Calculated properties

- Y2H2ClI3 in P3m1, Se substituting for Cl, 1 in 4: r2SCAN+D3(BJ) substitution energy 2.98 eV
- MoSi2-type Ti₂Pd in I4/mmm, no. 139, Au_Pd, 1 of 9 replaced: GGA-PBEsol substitution energy 0.40 eV
- InGa₂Al₂Sb₅ in Cm, no. 8, Mg_Ga (site 1 of 2), 1 of 6 replaced: r2SCAN+rVV10 (remark: doubtful) substitution energy 0.13 eV
- La₂RhSe in R-3m, no. 166, S_Se, 1 of 7 replaced: r²SCAN substitution energy -0.22 eV
- Ag₅Al₇ in P2/m, no. 10, Sn_Al (next to 7 Ag and 5 Al), 1 of 14 replaced: r²SCAN substitution energy 0.61 eV
- TaNbCu₃Al₃ in P4mm, no. 99, Co_Cu (next to 2 Al, 6 Cu, 2 Nb and 2 Ta), 1 of 12 replaced: HSE substitution energy 0.35 eV
- Ba₃Mg₂Cu₂Sb₄ in P-3m1, no. 164, Bi_Sb (4-fold site), 1 of 16 replaced: AM05 (remark: doubtful: it includes the strain energy of another functional's geometry) substitution energy 0.42 eV
- L12 TaCo3 in Pm-3m, Si substituting for Co, 1 in 24: BEEF-vdW substitution energy -0.93 eV